Task: estimate the r2SCAN+rVV10 result for a shorted capacitor of polar (Pca21) HfO2 (001) between B-ended ZrB2(0001) electrodes (8 cation planes thick, AlB2-type ZrB2 strained to fit the film, abrupt single-domain model, polarization counted from cubic fluorite, at the interface that the polarization points toward) (remark: not checked against measurements; the film reconstructed here).
Answer: interfacial Hf–Zr contact density (Hf in the film, Zr in the electrode) 7.6 per nm², closest Hf(film)···Zr(electrode) contact 3.80 Å and mean interfacial bond length between film Hf and electrode Zr 4.02 Å